First-principles data

Task: estimate the SevenNet-l3i5+D3(BJ) (machine-learned potential) result for La$_{2}$Sc$_{2}$N$_{3}$F$_{3}$ (space group Pm, monoclinic).
Answer: formation energy from the elements -2.58 eV atom⁻¹

Task: estimate the PBE result for AlIn$_{2}$GaN$_{4}$ (space group Cm, monoclinic).
Answer: formation energy from the elements -0.32 eV atom⁻¹

Q: What does r²SCAN+rVV10 give for InS (space group P6$_{3}$/mmc, hexagonal) (initialized in the P63/mmc phase) (remark: doubtful: it includes the strain energy of another functional's geometry)?
A: The formation energy from the elements is -0.74 eV atom⁻¹.
Experimentally, InS (Pnnm) has a formation enthalpy of -133.9 kJ/mol (298 K).

Task: estimate the rev-vdW-DF2 result for NiTe (space group R$\bar{3}$m, rhombohedral).
Answer: formation energy from the elements -0.16 eV atom⁻¹
As measured, NiTe (P63/mmc) has a formation enthalpy of -38 kJ/mol (298 K).

Q: What does SevenNet-0 (machine-learned potential) give for Mn$_{6}$CdGaC$_{2}$ (space group P4/mmm, tetragonal)?
A: The formation energy from the elements is -0.07 eV atom⁻¹.

Task: estimate the AM05 result for SnSi$_{2}$O$_{6}$ (space group C2, monoclinic) (remark: doubtful: it includes the strain energy of another functional's geometry).
Answer: formation energy from the elements -2.15 eV atom⁻¹

Q: What does PBEsol give for Hf$_{4}$Ir$_{7}$Co (space group C2/m, monoclinic)?
A: The formation energy from the elements is -0.64 eV atom⁻¹.

Q: What does PBEsol give for BeCd$_{3}$S$_{2}$Se$_{2}$ (space group P3m1, trigonal)?
A: The formation energy from the elements is -0.60 eV atom⁻¹.

Q: What does r2SCAN give for SbAlPAs (space group R3m, rhombohedral)?
A: The formation energy from the elements is -0.13 eV atom⁻¹.

Q: What does PBEsol give for TaWO$_{4}$ (space group Cmmm, orthorhombic)?
A: The formation energy from the elements is -2.29 eV atom⁻¹.

Task: estimate the SevenNet-0 (machine-learned potential) result for Ge$_{2}$Si$_{3}$C$_{3}$Sn$_{2}$ (space group R3m, rhombohedral).
Answer: formation energy from the elements 0.30 eV atom⁻¹

Q: What does MACE-MPA-0 (machine-learned potential) give for Cd3S2Se (space group Cm)?
A: The formation energy from the elements is -0.64 eV atom⁻¹.

Task: estimate the LDA result for WMo$_{3}$Se$_{8}$ (space group Pmm2, orthorhombic) (remark: doubtful: it includes the strain energy of another functional's geometry).
Answer: formation energy from the elements -0.69 eV atom⁻¹

Q: What does PBEsol give for Mo$_{3}$Ag (space group P2/m, monoclinic)?
A: The formation energy from the elements is 0.36 eV atom⁻¹.

Task: estimate the PBE result for InAgRbCsI6 (space group F-43m, No. 216) (remark: doubtful: it includes the strain energy of another functional's geometry).
Answer: formation energy from the elements -0.96 eV atom⁻¹

Q: What does PBEsol give for YAlO$_{3}$ (space group R3m, rhombohedral)?
A: The formation energy from the elements is -3.03 eV atom⁻¹.
Measurements on YAlO3 (perovskite, Pnma) find a formation enthalpy of -1813.4 kJ/mol (298 K).